First-principles data

crystal	symmetry	case	theory	remark	result
AgAlS2	P3m1	As substitutional on Ag, 1 in every 9 substituted	BEEF-vdW	-	total spin moment per cell 1.999 μ_B; maximum local spin moment 0.497 μ_B
post-perovskite NaZnF3	Cmcm	neutral Na monovacancy, 30-atom simulation cell	r2SCAN+rVV10	doubtful	total spin moment per cell 0.333 μ_B; maximum local spin moment 0.055 μ_B
HAlSO5	C2/c	Pb substitutional on Al, 1 in every 4 substituted	LDA	-	total spin moment per cell 1 μ_B; maximum local spin moment 0.273 μ_B
chalcopyrite CdSiAs2	-	Rh substitutional on Si, 1 in every 8 substituted	mBEEF	doubtful	total spin moment per cell 1 μ_B; maximum local spin moment 0.388 μ_B
Sr2ZrMnO6	Fm-3m	N substituting for O, 1 in 24	GGA-PBEsol	not the ground state	total spin moment per cell 11 μ_B; maximum local spin moment 2.455 μ_B
LiC2O2	C2/m	P substitutional on C (site 2 of 2), 1 in every 20 substituted	r²SCAN	-	total spin moment per cell 1 μ_B; maximum local spin moment 0.137 μ_B
SrTiF6	Fm-3m	V substituting for Ti, 1 in 4	EV93	-	total spin moment per cell 1 μ_B; maximum local spin moment 0.996 μ_B
KGdS2	R-3m	neutral Gd vacancy, 28-atom cell	DD-r2SCANH	-	total spin moment per cell 39 μ_B; maximum local spin moment 7.033 μ_B
θ-Al2O3	C2/m	Ge substitutional on Al (4-fold site), 1 in every 24 substituted	PBEsol+SOC	-	total spin moment per cell 1 μ_B; maximum local spin moment 0.285 μ_B; largest absolute orbital contribution to an atom's magnetic moment 0.001 μ_B
TiSn2PtSe8	P3m1	In substitutional on Sn (site 1 of 2), 1 in every 6 substituted	r²SCAN	doubtful	total spin moment per cell 0.093 μ_B; maximum local spin moment 0.036 μ_B
MgZnO2	P-4m2	neutral Mg monovacancy, 32-atom simulation cell	r²SCAN	doubtful: the run may have ended in a false, metastable or unconverged electronic or spin state	total spin moment per cell 0.000 μ_B; maximum local spin moment 0.458 μ_B
LiSrCrF6	P312	neutral interstitial H, 27-atom simulation cell	LAK	-	total spin moment per cell 10 μ_B; maximum local spin moment 3.668 μ_B
KNaPdSe2	Cmc2_1	Ag substitutional on Pd, 1 in every 6 substituted	mTASK	-	total spin moment per cell 1 μ_B; maximum local spin moment 0.196 μ_B
Nb2Mn3Ir	P6_3/mmc	neutral Mn monovacancy, 36-atom simulation cell	r2SCAN+rVV10	doubtful: the moment doesn't fit the electron count, so bands are partly filled on this k-mesh	total spin moment per cell 26.75 μ_B; maximum local spin moment 3.067 μ_B
Ag2MnSnS4	I-4	Ge substitutional on Sn, 1 in every 4 substituted	r2SCAN+rVV10	-	total spin moment per cell 0.000 μ_B; maximum local spin moment 4.282 μ_B
Ti4CrCN4	R-3m	neutral C monovacancy, 40-atom simulation cell	HSE	-	total spin moment per cell 10.28 μ_B; maximum local spin moment 2.533 μ_B